We ran r2SCAN on Ag4SbSe in P4/mmm and found that its Ag 4d contribution to N(EF) in states per eV per Ag atom is 0.042, its Sb 5s contribution to N(EF) in states per eV per Sb atom is 0.038, its Sb 5p contribution to N(EF) in states per eV per Sb atom is 0.56 and its Se 4p contribution to N(EF) in states per eV per Se atom is 0.095.
We ran r2SCAN on Ag3AuBa2 in Fmmm and found that its Ba 5d contribution to N(EF) in states per eV per Ba atom is 0.46, its Ag 4d contribution to N(EF) in states per eV per Ag atom is 0.021 and its Au 5d contribution to N(EF) in states per eV per Au atom is 0.032.